* Nb<sub>2</sub>CSb<sub>2</sub> (R-3m, #166): r2SCAN+rVV10 volume 19.8 Å³/atom